First-principles data

## InGaZnO4 in a low-density amorphous state at 5.24 g/cm³, O atom (neighbours Ga at 1.86 Å (which has 4 O), Ga at 1.90 Å (4 O), Zn at 2.03 Å (4 O), Zn at 2.27 Å (4 O)), non-defective cell, melt-quench realization 7
r2SCAN ΔSCF results
remark: not checked against measurements; a learned potential made the glass
core-electron binding energy shift ΔCEBE of O 1s from the O mean in the defect-free film: 0.62 eV